Task: estimate the PBEsol result for NaNiSe2 (C2/c).
Answer: mean density of states in a window of roughly ±0.2 eV centred on E$_F$ 0.667 states/eV per atom